{"compound": "a-La2Si2O7", "system": "one Ar atom", "method": "transition-state theory on r2SCAN on r2SCAN+rVV10 geometries", "remark": "not checked against measurements; a learned potential made the glass; uncertain by an order of magnitude or more; a real film may be far more permeable; in some cells one of the path's saddles is unconfirmed, so the barrier may be too low, or what the saddle joins is unconfirmed, or the top is approximate, as no saddle converged", "log10 P (P in mol m⁻¹ s⁻¹ Pa⁻¹, dilute gas, 25 °C, median of 5 cells)": -65.9, "log10 P (P in mol m⁻¹ s⁻¹ Pa⁻¹, dilute gas, 200 °C, median of 5 cells)": -46.8, "log10 P (P in mol m⁻¹ s⁻¹ Pa⁻¹, dilute gas, 400 °C, median of 5 cells)": -37.1, "log10 P (P in mol m⁻¹ s⁻¹ Pa⁻¹, dilute gas, 900 °C, median of 5 cells)": -27.3}
{"compound": "Ru solute at the fcc Rh Σ7 (321)[-111] STGB", "system": "solute in place of Rh, solute density per area 1.23 nm⁻²", "method": "r2SCAN + Landauer transport", "remark": "this method missed its lab check on pure metals' clean boundaries; may not be converged", "added area-specific resistance vs. the undoped boundary [fΩ m²]": 0.014, "area-specific resistance [fΩ m²]": 0.517, "mean electron reflection probability [%]": 54.4, "Landauer–Büttiker conductance per unit area [×10¹⁵ S/m²]": 1.053}
{"compound": "Zn2SnO4", "space_group": "P4122", "system": "Na on Zn's site, on the 4a site with 6 O neighbours at a mean 2.12 Å", "method": "HSE06 hybrid DFT", "nearest-neighbor Na-O distance (charge state +1) [Å]": 2.13, "distance of the Na atom from the lattice site, charge +1 [Å]": 0.29, "nearest-neighbor Na-O distance (charge state 0) [Å]": 2.20, "distance of the Na atom from the lattice site, charge 0 [Å]": 0.07, "nearest-neighbor Na-O distance (charge state -1) [Å]": 2.22, "distance of the Na atom from the lattice site, charge -1 [Å]": 0.03}
{"compound": "bixbyite In2O3", "space_group": "Ia-3", "system": "Ga on In's site next to N on O's site, charge +3, spin 1, on the In site with 6 O at a mean 2.19 Å, about C1 symmetry, nucleus: O with 1 Ga at 1.97 Å and 3 In at 2.19 to 2.24 Å, 2.99 Å from the atom with the most spin", "method": "HSE06 hybrid DFT", "remark": "the ground state is unsure", "¹⁷O HFC principal value Aii (lowest in magnitude) [MHz]": -1.49, "intermediate-magnitude principal value of the ¹⁷O hyperfine tensor [MHz]": -1.56, "¹⁷O principal hyperfine coupling constant (largest in magnitude) [MHz]": -8.49, "core spin-polarisation contribution to A_iso(¹⁷O) [MHz]": 1.77}
{"compound": "HF2⁻-mediated In–O bond breaking with NH4⁺ participation in the In2O3 model compound In(OH)2(H2O)-OIn(OH)2(H2O) in water", "system": "3 more waters included explicitly, 1 mol dm⁻³ etchant with its components already associated, metal first takes up the new ligand", "method": "ωB97M-V/C-PCM//B3LYP-D4", "remark": "this method missed its lab check; the change with temperature is unreliable; the metal has fewer neighbors than in many solids, so may react far more easily than its film; the metal may hold too few waters; ωB97M-V's barriers on metals are below measured ones; forms with a further bridge, which can be much lower, were left out", "log10 of the pseudo-first-order Eyring rate constant per bond in s⁻¹ at 80 °C and 1 mol/L preassociated etchant": 3.2}
{"compound": "a-In–Ga–Zn–O with cation ratio In:Ga:Zn = 1:2:1", "system": "O atom (bonded to 1 In, 1 Ga and 1 Zn; 2.64 Å from the defect) at interstitial H (charge -1; as a hydroxyl; nearest metals In at 2.5 Å, Zn at 2.6 Å, In at 2.7 Å, In at 2.7 Å and Zn at 2.8 Å)", "method": "LAK on r2SCAN geometries", "remark": "such values missed their lab check; a learned potential made the glass; it may ionize in a larger cell; metals trap two of the electrons, and in HSE06 such forms are almost never as stable as charge +1; includes a lasting rearrangement of the glass", "¹⁷O quadrupolar coupling constant C_Q [MHz]": 4.42}
{"compound": "H-terminated Ge(111) (one H per top Ge atom) with 9.6 H per nm² additionally adsorbed", "system": "reaction 1/2 H2(g) → H(surface), surface unit cell of 1.25 nm²", "method": "RPBE//r2SCAN+rVV10", "remark": "r2SCAN+rVV10 missed its lab check on metals; a rebuilt layer, which a real surface needn't reach", "integral reaction energy at this coverage, averaged from zero coverage [eV]": 0.24, "average reaction energy from 6.4 per nm² to this coverage [eV]": 0.21}
{"compound": "tetragonal SrTiO3", "space_group": "I4/mcm", "system": "F on O's site next to Mg on Ti's site, charge 0, spin 1/2, on the O site with 4 Sr and 2 Ti at a mean 2.49 Å, about C1 symmetry, nucleus: O with 2 Ti at 1.92 to 2.07 Å and 2 Sr at 2.62 to 2.72 Å, 2.57 Å from the atom with the most spin", "method": "HSE06 hybrid DFT", "remark": "this charge is never the stable one; some of the distortion may be the host's own", "¹⁷O HFC principal value Aii (lowest in magnitude) [MHz]": 4.14, "intermediate-magnitude principal value of the ¹⁷O hyperfine tensor [MHz]": 4.66, "¹⁷O principal hyperfine coupling constant (largest in magnitude) [MHz]": -66.6, "core spin-polarisation contribution to A_iso(¹⁷O) [MHz]": 20.7}